First-principles data

At the MACE-MPA-0 (machine-learned potential) level, NbRuN [#129] shows a ΔHf of -0.55 eV/atom.

According to HSE06, M'-gadolinium tantalate (remark: doubtful: it includes the strain energy of another functional's geometry) has a ΔHf of -3.38 eV/atom.

At the r2SCAN+D3(BJ) level, Hf₂S₃Se [#42] (at a pressure of 12 GPa) shows a lattice constant a of 5.907 Å, a lattice parameter c of 7.795 Å, a crystal density of 8.841 g/cm³, an average distance from each atom to its closest neighbor of 2.494 Å and an average nearest-neighbor distance at the 10-coordinate Hf site of 2.705 Å.

According to PET-OMat-S (machine-learned potential), Ti₂VCN₂ [#107] (at a pressure of 8 GPa) has a volume of 9.3 Å³ per atom.

At the Stillinger-Weber (force field) level, Zn₃Cd₅Se₄Te₄ [#8] shows a volume of 28.6 Å³ per atom.

At the r²SCAN level, La₄GeSi₃ [#25] (biaxially strained by -0.75% in the (001) plane) shows a volume of 25.9 Å³ per atom.

According to r2SCAN+D3(BJ), InGa2TeSe2 [P3m1] has a volume of 28.1 Å³ per atom.

At the r2SCAN+D3(BJ) level, fcc argon [#225] (at a pressure of 3 GPa) (remark: doubtful) shows a hole effective mass mh* harmonically averaged over directions of 1.682 m_e.

At the CHGNet 0.3.0 (machine-learned potential) level, Co₆AlGa [#123] (biaxially strained by +1.5% in the (110) plane) (remark: doubtful: it relaxed to a cell whose proportions differ from the given one's by over 8%) shows a strain energy of 4.030 meV/atom and an average in-plane normal stress (+ tensile, − compressive) of 3.815 GPa.

According to rVV10, C10H9IN2O [P-1] has a volume of 10.7 Å³ per atom.

At the revTPSS level, RbKSc₂Sb₂O [#107] (remark: doubtful: it includes the strain energy of another functional's geometry) shows a ΔHf of -1.39 eV/atom.

At the r²SCAN level, VAg₈ [#139] shows a crystal density of 9.755 g/cm³, an average distance from each atom to its closest neighbor of 2.888 Å, a lattice constant a of 8.698 Å, a lattice parameter c of 4.112 Å and an average nearest-neighbor distance at the 12-coordinate Ag site of 2.903 Å.